Calculated properties

With r2SCAN, we obtain for the (001) CdNaAs surface in Pnma (16.0 Å film) a surface energy γ of 0.52 J/m^2.